With hybrid DFT (HSE06), we obtain for BePbSe4Zn2 in P3m1, trigonal a length of lattice vector a of 3.961 Å, a unit-cell edge length c of 14.47 Å, a density ρ of 5.597 g/cm3 and a mean distance to the closest neighbouring atom of 2.435 Å. Calculations on rhombohedral S in R-3, rhombohedral (+1.5% biaxial strain in the (0001) plane) with r2SCAN+D3(BJ) yield a mh* (harmonic average over directions) of 2.373 m_0, an E(ε) − E(0) of 0.928 meV atom⁻¹ and an average in-plane stress (tensile positive) of 0.504 GPa. With TM, we obtain for Pd9NiAg2 in P4/mmm an electronic density of states near the Fermi level (within about 0.4 eV) of 1.141 states/eV per atom and a near-EF spin polarization of -22.49 %. Calculations on Fe3Pb in P63/mmc, hexagonal with DFT (PBEsol) yield a theoretical band gap Eg of 0.00 eV. With HSE06+D3, we obtain for HfSe6TiZr in Cm, monoclinic (+2% uniaxial strain along [100], other dimensions held) a theoretical min. direct gap of 0.968 eV, an E(ε) − E(0) of 3.375 meV atom⁻¹ and a σ_uniaxial (tensile > 0) of 2.299 GPa. With MACE-MPA-0 (machine-learned potential), we obtain for CGeLaZn2 in Cmcm, orthorhombic a formation energy from the elements of -0.11 eV per atom. Calculations on CaInSn in P63/mmc (at 2 GPa) with DFT (PBEsol) yield an electronic density of states near the Fermi level (within about 0.2 eV) of 0.335 states/eV per atom. With DFT (r2SCAN), we obtain for Pt3SnTe8 in P2/m, monoclinic (-3% biaxial strain in the (010) plane) an electronic density of states near the Fermi level (within about 0.4 eV) of 0.324 states/eV per atom, an E(ε) − E(0) of 13.88 meV atom⁻¹ and an average in-plane stress (tensile positive) of -2.807 GPa. Calculations on Co4Fe2MnPd2 in P3m1, trigonal with PET-OMat-S (machine-learned potential) yield a formation energy from the elements of 0.09 eV per atom. With SevenNet-0 (machine-learned potential), we obtain for OSn2Zr2 in P4/mmm, tetragonal an atomic volume of 19.2 Å³/atom. Calculations on Nb2Co2GaSb in I-42d with r2SCAN0 yield a theoretical band gap Eg of 2.04 eV. With DFT (r2SCAN), we obtain for Ti3Ga in I4/mmm (+3% biaxial strain in the (001) plane) a length of lattice vector a of 4.016 Å, a unit-cell edge length c of 8.317 Å, a density ρ of 5.281 g/cm3, a mean distance to the closest neighbouring atom of 2.840 Å, a distance from titanium to the closest atom in its first coordination shell of 2.840 Å and a longest Ti bond length in the first coordination shell of 2.891 Å. Calculations on CuNiPdPt in F-43m, cubic with RPA@PBEsol (remark: doubtful: it includes the strain energy of another functional's geometry) yield a formation energy from the elements of -0.08 eV per atom. With DFT (PBEsol), we obtain for Co8Fe2TaW in P-4m2, tetragonal a formation energy from the elements of -0.04 eV per atom. Calculations on Al8Cu3Ru in C222, orthorhombic (+2.4% biaxial strain in the (010) plane) with DFT (r2SCAN) yield an electronic density of states near the Fermi level (within about 0.4 eV) of 0.382 states/eV per atom and an average in-plane stress (tensile positive) of 3.160 GPa. With DFT (PBEsol), we obtain for Fe6Ge6Mn in P6/mmm, hexagonal (+2% uniaxial strain along [11-20]) an electronic density of states near the Fermi level (within about 0.4 eV) of 0.901 states/eV per atom, a near-EF spin polarization of -50.03 %, a largest on-site spin moment of 3.591 μB, an E(ε) − E(0) of 3.220 meV atom⁻¹ and a σ_uniaxial (tensile > 0) of 3.858 GPa.